CsCl-type RbI (space group Pm-3m)
functional: r²SCAN+rVV10
formation enthalpy: -1.71 eV atom⁻¹
experiment: RbI (Fm-3m): formation enthalpy -328 kJ/mol (298 K)